DFT results

Crystal  Symmetry  System  Theory  Remark  Formation energy [eV per atom]  experiment
erbium orthoniobate (ErNbO4)  #65  -  MACE-MPA-0 (machine-learned potential)  -  -3.18  -
CoNiSi$_{2}$  P4/mmm  -  DFT-PBEsol  -  -0.47  -
TaHf$_{5}$C$_{4}$Si$_{2}$  P$\bar{3}$m1  -  PET-OMat-S (machine-learned potential)  -  -0.86  -
Si$_{4}$C$_{3}$Ge  P$\bar{4}$m2  -  PBE+D3(BJ)  -  0.07  -
YAl$_{3}$B$_{2}$N$_{6}$  P3m1  -  PET-MAD-S 1.6 (machine-learned potential)  -  -0.99  -
SrCdF4  P4/mmm  -  DFT-r2SCAN  doubtful: it includes the strain energy of another functional's geometry  -3.35  -
WTiSe$_{2}$Te$_{2}$  P$\bar{6}$m2  -  PBE+D3(BJ)  -  -0.54  -
Ti$_{2}$S$_{3}$Te  R$\bar{3}$m  -  DFT-PBE  -  -1.27  -
B$_{2}$PN  P$\bar{4}$m2  -  DFT-PBE  -  -0.27  -
W$_{2}$MoReS$_{8}$  P3m1  -  r²SCAN+D3(BJ)  doubtful: it includes the strain energy of another functional's geometry  -0.85  -
SiC  P6$_{3}$/mmc  -  DFT-r2SCAN  -  0.50  SiC (cubic, F-43m): formation enthalpy -66.9 kJ/mol (298 K)
Ge2SSe  Pmm2  -  PET-OMat-S (machine-learned potential)  -  -0.21  -
BaHCl  P63/mmc  -  RPBE  doubtful: it relaxed to a cell whose proportions differ from the given one's by over 8%  -1.49  -
Fe10DySi2  Immm  -  DFT-PBE  -  -0.25  -
NbTe$_{2}$  -  two-dimensional crystal  MACE-MPA-0 (machine-learned potential)  -  -0.48  -
CdZnSiO4  Imma  -  DFT-PBEsol  -  -1.84  -
In$_{3}$GaSe$_{4}$  I$\bar{4}$2m  -  DFT-r2SCAN  -  -0.57  -
GeSi$_{6}$C$_{7}$  R3m  -  PET-MAD-S 1.6 (machine-learned potential)  doubtful: it includes the strain energy of another functional's geometry  0.70  -
LaBrCl$_{2}$  Pm  -  DFT-PBEsol  -  -2.40  -
CSiO4  Imm2  -  MACE-MPA-0+D3(BJ) (machine-learned potential)  -  -1.89  -
MoSi2-type Au$_{2}$Al  I4/mmm  -  PET-OMat-S (machine-learned potential)  -  -0.32  Au2Al (γ): formation enthalpy -104.7 kJ/mol
BaCuIrAs$_{2}$  I$\bar{4}$m2  -  DFT (LDA)  -  -0.50  -
BiSb  P4/mmm  relaxed from Pm  DFT-PBEsol  -  0.05  -
SnS2  Fd-3m  -  r²SCAN+D3(BJ)  -  -0.60  SnS2 (berndtite, P-3m1): formation enthalpy -40 kcal/mol, or -0.578 eV/atom